First-principles data

crystal; space group; case; theory; energy of substitution [eV]
Na2In2SiS6; Cc; I substituting for S (site 1 of 6), 1 in 24; r2SCAN+rVV10; 1.55